Formula, Space group, Theory, Mean atomic volume [A^3/atom]
AgPbSF, P4bm, r2SCAN+rVV10, 18.8
OsBe4Si, F-43m, r2SCAN meta-GGA, 9.0
RbCu2Br3, Cmcm, r2SCAN meta-GGA, 28.4
NaBaAl2Si2, P-3m1, r2SCAN meta-GGA, 25.6
Na6LiF7, R-3, DFT (PBE), 12.4
CaEuSc2O5, Cmcm, r2SCAN meta-GGA, 12.8
Ta2I7Br, Cm, r2SCAN+rVV10, 35.2
Rb2AgVCl6, C2/m, r2SCAN+rVV10, 26.6